At the PET-OMat-S (machine-learned potential) level, Cd₃HgZn₂Te₆ (space group P3m1) shows an arithmetic mean of the Voigt and Reuss shear moduli of 14.91 GPa, a Young's modulus E in the Hill approximation of 39.32 GPa, an elastic stiffness c11 of 58.81 GPa, an elastic stiffness c12 of 25.73 GPa, an elastic stiffness c13 of 22.46 GPa and an elastic stiffness c33 of 66.34 GPa.
According to SevenNet-0 (machine-learned potential), Ba5ZnIn2 (space group Pbam) has an arithmetic mean of the Voigt and Reuss shear moduli of 8.14 GPa, a Young's modulus E in the Hill approximation of 21.48 GPa, a Hill-averaged Poisson ratio of 0.319, a longitudinal wave velocity of the polycrystalline aggregate of 2.523 km s⁻¹, a speed of sound (shear waves, polycrystal) of 1.301 km s⁻¹ and a Debye temperature (elastic) of 124.4 K.
At the EAM (force field) level, Ti2AgCu3 (space group P3m1) shows an arithmetic mean of the Voigt and Reuss shear moduli of 32.57 GPa, a Young's modulus E in the Hill approximation of 88.62 GPa, an elastic stiffness c11 of 144.4 GPa, an elastic stiffness c12 of 97.58 GPa, an elastic stiffness c13 of 70.08 GPa and an elastic stiffness c33 of 190.5 GPa.
According to MACE-MPA-0 (machine-learned potential), Rb₂In₂As₂O (space group C2/m) has an arithmetic mean of the Voigt and Reuss shear moduli of 13.50 GPa, a Young's modulus E in the Hill approximation of 34.42 GPa, a Hill-averaged Poisson ratio of 0.274, a longitudinal wave velocity of the polycrystalline aggregate of 3.015 km s⁻¹, a speed of sound (shear waves, polycrystal) of 1.681 km s⁻¹ and a Debye temperature (elastic) of 183.3 K.